Calculated properties

α-quartz SiO2(0001) with 9.7 geminal silanols per nm², Al atom (bonded to 3 Cl, and to O of the surface) of intact adsorbed AlCl3, coverage 0.70 per nm² | r2SCAN ΔSCF on r2SCAN+rVV10 geometries (remark: its lab check passed, but had no case like this; its calibration, in a metal, may not carry over) | Al 2p3/2 XPS peak position on a binding-energy scale zeroed at the adsorbate-free surface's vacuum level and calibrated with one measured line 80.85 eV
amorphous Al2O3 with 7.2 F per nm², Al atom (bonded to 2 C, and to F of the surface) of intact adsorbed AlMe3, coverage 0.90 per nm² | r2SCAN ΔSCF on r2SCAN+rVV10 geometries (remark: its lab check passed, but had no case like this; one small patch, and a learned potential made the glass; the surface is metastable, as it has a lower form; partly dissociated, with a bond stretched by over 18%; its calibration, in a metal, may not carry over; at best metastable, as a reacted form is lower; a bond of the surface opens) | Al 2p3/2 XPS peak position on a binding-energy scale zeroed at the adsorbate-free surface's vacuum level and calibrated with one measured line 80.66 eV
bare NiAl(110) surface, surface Al atom (bonded to 6 Ni and 4 Al, and to N of the adsorbate; 0.1 Å above the adsorbate-free surface's top heavy atom) beside intact adsorbed NH2, adsorbate coverage of 1.08 per nm² | PBEsol ΔSCF on r2SCAN+rVV10 geometries (remark: its lab check passed, but had no case like this; its calibration, in a metal, may not carry over) | BE(Al 2p3/2) relative to the Fermi edge with single-line experimental calibration 72.70 eV
bare RuAl(110) surface, surface Al atom (bonded to 6 Ru and 2 Al, and to Ta of the adsorbate; 0.3 Å below the adsorbate-free surface's top heavy atom) beside intact adsorbed TaCl5, adsorbate coverage of 1.00 per nm² | RPBE ΔSCF on r2SCAN+rVV10 geometries (remark: its lab check passed, but had no case like this; its calibration, in a metal, may not carry over; at best metastable, as a reacted form is lower) | BE(Al 2p3/2) relative to the Fermi edge with single-line experimental calibration 71.43 eV
bare AlN(10-10), surface Al atom (bonded to 3 N, and to C of the adsorbate; 0.1 Å below the adsorbate-free surface's top heavy atom) beside reacted SiMe4 (split into C3H9Si (on Al and N) and CH3 (on Al)), coverage 1.08 per nm² | HSE06 ΔSCF on r2SCAN+rVV10 geometries (remark: its lab check passed, but had no case like this; its calibration, in a metal, may not carry over; other products may be lower) | Al 2p3/2 XPS peak position on a binding-energy scale zeroed at the adsorbate-free surface's vacuum level and calibrated with one measured line 78.15 eV
Si-terminated bare CoSi2(111) surface (outermost trilayer Si-Co-Si), Al atom (in CH3Al; bonded to C, and to 3 Si and 3 Co of the surface) of reacted AlHMe2 (split into CH3Al (on Co and Si), H (on Co and Si) and CH3 (on Si)), adsorbate coverage of 0.91 per nm² | PBEsol ΔSCF on r2SCAN+rVV10 geometries (remark: its lab check passed, but had no case like this; its calibration, in a metal, may not carry over; other products may be lower) | BE(Al 2p3/2) relative to the Fermi edge with single-line experimental calibration 72.71 eV
clean Mo(110) surface, Al atom (in C2H6Al; bonded to 2 C, and to 3 Mo of the surface) of the adsorbed product of the step AlMe3 → AlMe2* + Me*, adsorbate coverage of 0.89 per nm² | RPBE ΔSCF on r2SCAN+rVV10 geometries (remark: its lab check passed, but had no case like this; its calibration, in a metal, may not carry over; the product may have lower forms) | BE(Al 2p3/2) relative to the Fermi edge with single-line experimental calibration 72.26 eV
beta-Si3N4 (0001) (clean surface), Al atom (bonded to 3 C, and to N of the surface) of intact adsorbed AlMe3, adsorbate coverage of 0.67 per nm² | HSE06 ΔSCF on r2SCAN+rVV10 geometries (remark: its lab check passed, but had no case like this; the surface is metastable, as it has a lower form; its calibration, in a metal, may not carry over; at best metastable, as a reacted form is lower) | Al 2p3/2 XPS peak position on a binding-energy scale zeroed at the adsorbate-free surface's vacuum level and calibrated with one measured line 81.08 eV
clean C54 TiSi2(001) surface, Al atom (bonded to 2 C and Cl, and to Si and Ti of the surface) of intact adsorbed AlMe2Cl, adsorbate coverage of 0.64 per nm² | RPBE ΔSCF on r2SCAN+rVV10 geometries (remark: its lab check passed, but had no case like this; the thin slab distorts; the surface is metastable, as it has a lower form; its calibration, in a metal, may not carry over; at best metastable, as a reacted form is lower) | BE(Al 2p3/2) relative to the Fermi edge with single-line experimental calibration 73.36 eV
hydroxylated wz-ZnO(0001) (5.6 μ-OH nm⁻²), Al atom (in C2H6Al; bonded to 2 C, and to 2 O of the surface) of reacted AlMe2Cl (split into C2H6Al (on O) and Cl (on Zn)), adsorbate coverage of 0.92 per nm² | HSE06 ΔSCF on r2SCAN+rVV10 geometries (remark: its lab check passed, but had no case like this; the slab has an unscreened polarization field; the slab's own field lowers the top's lines by roughly 0.2 eV against the substrate's; its calibration, in a metal, may not carry over; other products may be lower) | Al 2p3/2 XPS peak position on a binding-energy scale zeroed at the adsorbate-free surface's vacuum level and calibrated with one measured line 75.83 eV
clean Al(111) surface, surface Al atom (bonded to 9 Al, and to Si of the adsorbate; 0.2 Å above the adsorbate-free surface's top heavy atom) beside intact adsorbed SiH2Cl2, adsorbate coverage of 0.91 per nm² | PBEsol ΔSCF on r2SCAN+rVV10 geometries (remark: its lab check passed, but had no case like this; partly dissociated, with a bond stretched by over 18%; at best metastable, as a reacted form is lower) | BE(Al 2p3/2) relative to the Fermi edge with single-line experimental calibration 72.64 eV | Al 2p3/2 relative binding energy (substrate line set to zero) -0.01 eV